Computed values

We ran DFT (PBEsol) on the (11-20) facet of InGa2Al2Sb5 (space group R3m, No. 160) (film 6.6 angstroms in thickness) and found that its surface formation energy is 0.57 J m⁻². We ran MACE-MPA-0 (machine-learned potential) on the (0 0 1) facet of GdFeO3-type SRO (film 5.6 angstroms in thickness) and found that its surface formation energy is 1.07 J m⁻². When the (11-20) surface of Sn2SeTe (space group R-3m) (8.8 Å film) is calculated with DFT (PBE), the IP is 4.59 eV. We ran vdW-DF-C09 on a neutral B vacancy (V_B) in MgB2TiO6 (space group R-3, No. 148) (pure-element reservoirs, 40-atom supercell) (remark: doubtful: it includes the strain energy of another functional's geometry) and found that its defect formation enthalpy ΔHf is 10.40 eV. When InGaSe2 (space group P-3m1) is calculated with DFT-LDA (remark: doubtful: it includes the strain energy of another functional's geometry), the E_form is -0.50 eV/atom. When the (11-20) facet of CdHgSSe (space group R3m, No. 160) (film 8.4 angstroms in thickness) is calculated with PBE+D3, the IP is 5.54 eV. We ran DFT (PBEsol) on the (100) surface of In5P4As (space group Imm2) (8.5 Å film) and found that its IP is 5.08 eV. We ran HSE06 hybrid DFT on SrCdSnH2 (space group P3m1, No. 156) (remark: doubtful: the step to a band edge, which was taken from another method's bands, may not hold here) and found that its computed bandgap is 0.00 eV.